## C (Fd-3m), substitutional W dopant, charge state +2, W relaxed off-center
r²SCAN results
W–C distance for the 3 nearest C atoms among the neighbors of W and of its initial site: 1.83 Å
W–C stretching force constant for the 3 nearest C atoms among the neighbors of W and of its initial site: 40.3 eV/Å²
W–C distance (4th nearest C among the neighbors of W and of its original site): 2.09 Å
W–C stretching force constant for the 4th nearest C among the neighbors of W and of its initial site: 11.5 eV/Å²